First-principles data

With r²SCAN+rVV10, we obtain for Sc₃NiGa₃Ge₂ (space group P-62m) an atomic volume of 16.6 A^3/atom.